First-principles data

Compound	System	Method	Remark	Harmonic wavenumber [1/cm]
α-cristobalite SiO$_2$(101) surface with 4.9 single silanol groups per nm²	band of the symmetric C-H stretch of CH2 bonded to two C (one mode per cell) at the reacting site before the step O-Ru(EtCp)* + N2H4 → O-Ru(NHNH2)* + EtCpH (earlier: Ru(EtCp)(dmpd) binds at O-H and loses dmpd as Hdmpd; dmpd = 2,4-dimethylpentadienyl), in-plane cell area of 1.6 nm²	rev-vdW-DF2	such values missed their lab check in r2SCAN+rVV10	2901